With GGA-PBE, we obtain for the (110) surface of Co (Fm-3m) (4.9 Å film) a density of states within about 0.2 eV of the Fermi level of 1.185 states/eV per atom, a spin polarisation near the Fermi level of -72.88 % and a largest spin moment on one atom of 1.836 μB. Calculations on a (010) film of WTa (roughly 9 Å in thickness, a {110} face of the cubic parent, outermost tantalum substituted with niobium) with GGA-PBEsol yield a density of states within about 0.2 eV of the Fermi level of 0.768 states/eV per atom. Calculations on Cu2ZrSc(110) (P4/mmm, #123) (6.8-Å-thick slab) with r²SCAN yield a density of states within about 0.2 eV of the Fermi level of 1.022 states/eV per atom. Calculations on Al2NP (P3m1, #156) with GGA-PBE yield a lattice constant a of 3.489 Å and a lattice constant c of 5.793 Å. Calculations on YLuB4C4 (P4/m) with GGA-PBEsol yield a longitudinal speed of sound in a polycrystal of 7.769 km/s, a transverse speed of sound in a polycrystal of 4.668 km/s and an elastic Debye temperature of 720.2 K. With PBEsol+D3(BJ), we obtain for neutral interstitial copper in corundum-type indium(III) sulfide (In-rich limit, 30-atom supercell) (remark: doubtful: it includes the strain energy of another functional's geometry) a formation energy of 1.08 eV. With GGA-PBE, we obtain for Na2LiN3C3O3 (Cm) a hole mass (harmonic mean over directions) of 2.561 m_e and a highest zone-centre vibration of the computed cell of 2245 cm⁻¹. Calculations on WC-type niobium mononitride(11-20) (P-6m2, #187) (8.9-Å-thick slab) with GGA-PBEsol yield a computed band gap of 0.00 eV. Experiment gives bulk NbN (δ, cubic, Fm-3m) a band gap of 0 eV (a metal, no gap).